DFT results

According to LC-ωPBE-D3(BJ)/SMD//B3LYP-D4, the F⁻-assisted Ge–Si hydrolysis step in the aqueous etching of SiGe (modeled by the GeH2(SiH3)-SiH3 cluster) (3 extra explicit H2O, [etchant] = 1 M, direct route, no adduct) (remark: this method missed its lab check; no saddle was found, so a constrained structure stands in for it) has a Gibbs energy of the first transition state relative to the separated reactants (Ge-O forms, Ge-Si breaks and H transfer, 25 °C) of 187.3 kJ/mol. At the HSE06 (relaxed in HSE06) level, F interstitial in amorphous InGaZnO4 (site of a three-coordinate fluoride anion at charge -1, F bound to two In atoms at 2.12 and 2.28 Å and one Zn at 2.23 Å, Fermi energy at the conduction band edge, with respect to ½F2) (remark: a learned potential made the glass; not checked against measurements; one site in one model; includes a lasting rearrangement of the glass) shows a formation energy (charge -1) of -3.28 eV. At the r²SCAN with HSE06 band edges level, interstitial Ta in zinc-blende GaAs (F-43m) (in the growth that favours it most, with chemical potentials relative to the elements of -0.51 eV for Ta) (remark: a lower state may be missing; an unsure finite-size correction; not checked against measurements) shows a formation energy with Fermi level at valence band top (charge +4) of 3.48 eV and a formation energy with Fermi level at valence band top (charge +3) of 3.23 eV. At the ωB97M-V/SMD//B3LYP-D4 level, the second transition state in the aqueous cleavage of the Si-O bond of Si(CH3)3-OSi(OH)3 (a cluster model of a silylated oxide or low-k film) by HO2⁻ (keeping its O-O bond) (3 further explicit waters, etchant at 1 mol/L, associative path; at this point: Si-O breaks) shows a Si-O Wiberg bond order (bond to the leaving group) of 0.20, an intrinsic atomic orbital charge on the central Si of 1.52 e and an intrinsic atomic orbital charge on the leaving O of -1.03 e. According to PBEsol ΔSCF on r²SCAN geometries, a C dopant on a N site in β-Si3N4 (charge -1, on the N site with 3 Si at 1.73 to 1.74 Å, atom: Si with 1 C at 1.74 Å and 3 N at 1.76 Å, 1.7 Å from the defect) (remark: such values missed their lab check; the frozen core may make Si's shifts 10 to 20% too large) has a core-level Si 2p binding-energy shift (relative to the perfect crystal) of -1.46 eV. According to rev-vdW-DF2, ring opening of adsorbed cyclo[C(CC)CCC(CH3)(O)CHCH] to CH3C(O)CHCHC(CC)CC* on Ru(10-11) (remark: not checked against measurements) has a reaction energy (each species adsorbed separately) of -0.29 eV. At the r²SCAN + Landauer transport level, the fcc Rh Σ3(111)[1-10] symmetric tilt GB (coherent twin) with S solute (substitutional solute on the Rh site, 1.33 atoms nm⁻²) (remark: this method missed its lab check on pure metals' clean boundaries; may not be converged) shows a specific resistance added to the clean boundary's of 0.0969 fΩ m², a specific resistance of 0.171 fΩ m², a mean electron reflection probability of 27.4 % and a Landauer conductance per area of 1.606 ×10¹⁵ S/m². At the r²SCAN level, an unsupported (100) film with a thickness of 0.64 nm, made of TiN (Fm-3m) (slab of 3 atomic layers, ordered H adlayer (5.6 atoms/nm²) on the top surface, 300 K, transport along [011]) (remark: not checked against measurements; the adsorbed layer is unstable against desorbing as molecules) shows a ballistic conductance per width of 7.63 G₀/nm, a ballistic conductance per cross-sectional area of 0.931 ×10¹⁵ S/m², a ratio to the bulk's ballistic conductance per area of 0.741, a ratio to the bulk's conductivity (at the same constant relaxation time) of 0.674 and a ratio to the clean film's ballistic conductance (along the same crystal direction) of 0.790.